Calculated properties

Within r2SCAN, Pt incorporated on the Si sublattice (PtSi) in 3C-carborundum in F-43m, cubic (M_tot = 0 μ_B at q = +2, M_tot = 1 μ_B at q = +1) (remark: the same atoms are lower as another defect) is found to have a mass-weighted displacement ΔQ between the charge states (+2/+1) of 0.70 amu^½ Å and a largest displacement of an atom between the charge states (+2/+1) of 0.05 Å. Re on In's site in zinc-blende InP in F-43m (net spin 1 μB at charge +1 and 0 μB at charge 0) was studied in HSE06, where its mass-weighted displacement ΔQ between the charge states (+1/0) equals 1.36 amu^½ Å and its largest displacement of an atom between the charge states (+1/0) equals 0.04 Å. Rh on Hf's site in HfZrO4 in Pc (net spin 0 μB at charge -3 and 1 μB at charge -4, in a metastable form at charge -3) was studied in HISS (remark: it has rearranged away from the named sites; one charge is never the lowest (negative U)), where its mass-weighted displacement ΔQ between the charge states (-3/-4) equals 4.32 amu^½ Å and its largest displacement of an atom between the charge states (-3/-4) equals 0.53 Å. Within HISS, Y incorporated on the Zr sublattice (YZr) in baddeleyite (zirconium(IV) oxide) (total magnetization (μB): 2 for q = +1, 1 for q = 0, metastable minimum for q = +1) (remark: the same atoms are lower as another defect) is found to have a mass-weighted displacement ΔQ between the charge states (+1/0) of 2.69 amu^½ Å and a largest displacement of an atom between the charge states (+1/0) of 0.17 Å. Within HSE06+D3(BJ), S on O's site near the interface of amorphous Al2O3 on monolayer MoS2 (1.0 Å into the amorphous Al2O3 from interface 1, at a site bonded to 3 Al) (remark: one site in one model; includes a wider rearrangement of the stack; not converged with the cell's size; this method missed its lab check; includes rebonding) is found to have a mass-weighted displacement ΔQ between the charge states (+2/0) of 5.2 amu^½ Å. The Si self-interstitial (Si_i) in elemental silicon (total magnetization (μB): 1 for q = +1, 0 for q = 0, metastable minimum for q = 0) was studied in DD-r2SCAN (remark: one charge is never the lowest (negative U)), where its mass-weighted displacement ΔQ between the charge states (+1/0) equals 3.83 amu^½ Å and its largest displacement of an atom between the charge states (+1/0) equals 0.67 Å. Within r2SCAN, Au incorporated on the Mg sublattice (AuMg) in magnesium monoxide (M_tot = 1 μ_B at q = 0, M_tot = 0 μ_B at q = -1) is found to have a mass-weighted displacement ΔQ between the charge states (0/-1) of 1.60 amu^½ Å and a largest displacement of an atom between the charge states (0/-1) of 0.14 Å. Within r2SCAN, interstitial W (W_i) in monoclinic hafnium(IV) oxide in P21/c, monoclinic (M_tot = 1 μ_B at q = +1, M_tot = 0 μ_B at q = 0) (remark: the spin is unsure) is found to have a mass-weighted displacement ΔQ between the charge states (+1/0) of 2.75 amu^½ Å and a largest displacement of an atom between the charge states (+1/0) of 0.15 Å. Within HSE06, Os incorporated on the Sn sublattice (OsSn) in rutile tin(IV) oxide (M_tot = 3 μ_B at q = +1, M_tot = 2 μ_B at q = 0) is found to have a mass-weighted displacement ΔQ between the charge states (+1/0) of 1.46 amu^½ Å and a largest displacement of an atom between the charge states (+1/0) of 0.06 Å. Y on Ti's site in anatase TiO2 in I41/amd (net spin 2 μB at charge +1 and 1 μB at charge 0) was studied in HSE06 (remark: the same atoms are lower as another defect), where its mass-weighted displacement ΔQ between the charge states (+1/0) equals 2.96 amu^½ Å and its largest displacement of an atom between the charge states (+1/0) equals 0.24 Å. The O self-interstitial (O_i) in C-type yttrium sesquioxide (M_tot = 1 μ_B at q = +1, M_tot = 0 μ_B at q = 0) was studied in DD-r2SCAN, where its mass-weighted displacement ΔQ between the charge states (+1/0) equals 4.13 amu^½ Å and its largest displacement of an atom between the charge states (+1/0) equals 0.53 Å. H_i near HfO2/In-terminated InAs(001) (2.1 Å into the InAs from interface 1, the upper cation-terminated (001) face of InAs against HfO2, bonded to 1 As at charge +1, bonded to 1 In at charge -1) was studied in HSE06 (remark: one site in one model; one charge is only metastable; this method missed its lab check; includes rebonding), where its mass-weighted displacement ΔQ between the charge states (+1/-1) equals 17.6 amu^½ Å. Li incorporated on the Ga sublattice paired with interstitial F (Li_Ga–F_i) in gallium mononitride (M_tot = 0 μ_B at q = -1, M_tot = 1 μ_B at q = -2) was studied in r2SCAN, where its mass-weighted displacement ΔQ between the charge states (-1/-2) equals 5.90 amu^½ Å and its largest displacement of an atom between the charge states (-1/-2) equals 1.22 Å. Within DD-r2SCAN, P incorporated on the Si sublattice (PSi) in sinoite (disilicon dinitride oxide) (total magnetization (μB): 1 for q = -2, 0 for q = -3, metastable minimum for q = -2) (remark: it has rearranged away from the named sites; one charge is never the lowest (negative U)) is found to have a mass-weighted displacement ΔQ between the charge states (-2/-3) of 2.07 amu^½ Å and a largest displacement of an atom between the charge states (-2/-3) of 0.27 Å. Within HISS, F incorporated on the O sublattice paired with a vacancy on the Ga sublattice (FO–VGa) in β-gallium sesquioxide (Ga site with 4 O neighbours at a mean 1.84 Å and O site with 3 Ga neighbours at a mean 1.91 Å, magnetic moment 3 μ_B at q = +1 and 2 μ_B at q = 0, metastable configuration at q = +1) is found to have a mass-weighted displacement ΔQ between the charge states (+1/0) of 4.09 amu^½ Å and a largest displacement of an atom between the charge states (+1/0) of 0.29 Å. Within DD-r2SCAN, Cu on Zn's site in zinc-blende ZnS in F-43m (net spin 1 μB at charge 0 and 0 μB at charge -1) is found to have a mass-weighted displacement ΔQ between the charge states (0/-1) of 2.11 amu^½ Å and a largest displacement of an atom between the charge states (0/-1) of 0.09 Å. Within HSE06, a regular O atom (as a self-trapping site) near the interface of amorphous HfO2 on amorphous InGaZn4O7 (at a depth of 3.6 Å in amorphous HfO2 from interface 2, 3-fold coordinated by Hf) (remark: one site in one model; the glass itself may hold the carrier; not converged with the cell's size; this method missed its lab check; includes rebonding) is found to have a mass-weighted displacement ΔQ between the charge states (+2/+1) of 9.2 amu^½ Å. Hf incorporated on the Al sublattice (HfAl) in aluminium nitride (M_tot = 0 μ_B at q = +1, M_tot = 1 μ_B at q = 0) was studied in HSE06, where its mass-weighted displacement ΔQ between the charge states (+1/0) equals 2.11 amu^½ Å and its largest displacement of an atom between the charge states (+1/0) equals 0.12 Å. an As vacancy near the interface of pseudomorphic In0.5Al0.5As on In0.5Ga0.5As(001) (9.5 Å into the In0.5Ga0.5As from interface 2, at a site bonded to 2 Ga + 2 In) was studied in HSE06 (remark: one site in one model; one charge is only metastable; this method missed its lab check; includes rebonding), where its mass-weighted displacement ΔQ between the charge states (+3/+1) equals 18.0 amu^½ Å. Within DD-r2SCAN, Ag on Zn's site next to a vacancy of O in wurtzite ZnO in P63mc (net spin 1 μB at charge +2 and 0 μB at charge +1) is found to have a mass-weighted displacement ΔQ between the charge states (+2/+1) of 6.76 amu^½ Å and a largest displacement of an atom between the charge states (+2/+1) of 0.58 Å. Interstitial H in 2H-MoS2 in P63/mmc (net spin 0 μB at charge +1 and 1 μB at charge 0) was studied in DD-r2SCAN, where its mass-weighted displacement ΔQ between the charge states (+1/0) equals 2.17 amu^½ Å and its largest displacement of an atom between the charge states (+1/0) equals 1.10 Å. N incorporated on the As sublattice paired with interstitial H (N_As–H_i) in gallium monoarsenide (total magnetization (μB): 1 for q = 0, 0 for q = -1, metastable minimum for q = 0) was studied in DD-r2SCAN, where its mass-weighted displacement ΔQ between the charge states (0/-1) equals 11.50 amu^½ Å and its largest displacement of an atom between the charge states (0/-1) equals 1.18 Å. Li incorporated on the Zn sublattice paired with interstitial F (Li_Zn–F_i) in indium gallium zinc oxide in P2/m, monoclinic (no cation disorder, net spin moment per supercell 1 μB in charge state -1 and 0 μB in charge state -2) was studied in DD-r2SCAN (remark: the pair isn't bound at some charges), where its mass-weighted displacement ΔQ between the charge states (-1/-2) equals 3.58 amu^½ Å and its largest displacement of an atom between the charge states (-1/-2) equals 0.40 Å. Within HSE06, Mg incorporated on the Si sublattice paired with a Si antisite on the N site (MgSi–SiN) in beta-trisilicon tetranitride in P63/m, hexagonal (N sublattice position coordinated by 3 Si atoms, mean separation 1.74 Å, total spin magnetization 1 μB (charge state -2), 0 μB (charge state -3)) (remark: the pair isn't bound at some charges) is found to have a mass-weighted displacement ΔQ between the charge states (-2/-3) of 2.49 amu^½ Å and a largest displacement of an atom between the charge states (-2/-3) of 0.25 Å. interstitial H near the interface of HfO2 on Ge(001) (0.1 Å into the Ge from interface 2, the lower (001) face of Ge against HfO2, bonded to 1 O at charge +1, bonded to 1 O at charge -1) was studied in HSE06 (remark: one site in one model; one charge is only metastable; includes a wider rearrangement of the stack; the H stays a proton, with its electrons on the stack's own atoms; its depth differs with its charge; this method missed its lab check; includes rebonding), where its mass-weighted displacement ΔQ between the charge states (+1/-1) equals 33.1 amu^½ Å. Interstitial N (N_i) in sapphire (aluminum(III) oxide) (M_tot = 0 μ_B at q = +3, M_tot = 1 μ_B at q = +2) was studied in DD-r2SCAN (remark: the same atoms are lower as another defect), where its mass-weighted displacement ΔQ between the charge states (+3/+2) equals 4.03 amu^½ Å and its largest displacement of an atom between the charge states (+3/+2) equals 0.59 Å. In-on-Hf substitutional defect near the amorphous HfO2/amorphous In3GaZn2O8 heterointerface (at a depth of 1.2 Å in amorphous HfO2 from interface 2, 6-fold coordinated by O) was studied in HSE06 (remark: one site in one model; involves a charge at which the stack's own anions bond to each other; this method missed its lab check; includes rebonding), where its mass-weighted displacement ΔQ between the charge states (+1/-1) equals 17.6 amu^½ Å. Re incorporated on the Ti sublattice (ReTi) in antiferrodistortive strontium titanium trioxide (M_tot = 2 μ_B at q = +1, M_tot = 3 μ_B at q = 0) was studied in HSE06 (remark: depends on the cell's size; may include a distortion of the host itself), where its mass-weighted displacement ΔQ between the charge states (+1/0) equals 1.45 amu^½ Å and its largest displacement of an atom between the charge states (+1/0) equals 0.08 Å. Ni incorporated on the B sublattice (NiB) in cubic boron monoarsenide (M_tot = 2 μ_B at q = -1, M_tot = 1 μ_B at q = -2) was studied in DD-r2SCAN, where its mass-weighted displacement ΔQ between the charge states (-1/-2) equals 1.78 amu^½ Å and its largest displacement of an atom between the charge states (-1/-2) equals 0.12 Å. A substitutional Zr atom (ZrC) in cubic diamond (carbon) (M_tot = 0 μ_B at q = 0, M_tot = 1 μ_B at q = -1) was studied in HSE06, where its mass-weighted displacement ΔQ between the charge states (0/-1) equals 4.53 amu^½ Å and its largest displacement of an atom between the charge states (0/-1) equals 0.44 Å. Within HSE06, N incorporated on the O sublattice (NO) in hafnium(IV) silicate in I41/amd, tetragonal (M_tot = 1 μ_B at q = 0, M_tot = 0 μ_B at q = -1) is found to have a mass-weighted displacement ΔQ between the charge states (0/-1) of 2.64 amu^½ Å and a largest displacement of an atom between the charge states (0/-1) of 0.13 Å. Within HSE06, V_O near the interface of an amorphous Al2O3 layer on bixbyite In2O3(001) (0.1 Å into the bixbyite In2O3 from interface 2, at a site bonded to 1 Al + 2 In) (remark: one site in one model; one charge is only metastable; this method missed its lab check; includes rebonding) is found to have a mass-weighted displacement ΔQ between the charge states (+2/0) of 14.9 amu^½ Å.